{"formula": "monoclinic HfO2", "case": "point defect Pd(Hf), charge -1, spin 1/2, about C1 symmetry, nucleus: Pd with 6 O at 1.97 to 2.24 Å, part of the defect and with the most spin", "xc": "DD-PBE0 on HSE06 geometries", "net spin on the atom (in its Voronoi cell) [electrons]": 0.657}
{"formula": "4H-SiC", "case": "pair made of vanadium substituting for Si and Ge substituting for Si, 4H polytype, charge 0, spin 1/2, on the hexagonal site of Si and the quasi-cubic site of Si, about Cs symmetry, nucleus: Si with 4 C at 1.86 to 1.90 Å, 3.15 Å from the atom with the most spin, mean of 2 alike", "xc": "HSE06 hybrid DFT", "net spin on the atom (in its Voronoi cell) [electrons]": 0.008, "net s spin on the atom (in its PAW sphere) [electrons]": 0.003, "net p spin on the atom (in its PAW sphere) [electrons]": 0.004}
{"formula": "Si", "case": "Te(Si)–Sn(Si) center, charge +1, spin 1/2, about C3v symmetry, nucleus: Si with 4 Si at 2.35 to 2.36 Å, 5.76 Å from the atom with the most spin, mean of 6 alike", "xc": "PBEsol on HSE06 geometries", "remark": "probably depends on the cell's size", "net spin on the atom (in its Voronoi cell) [electrons]": 0.006}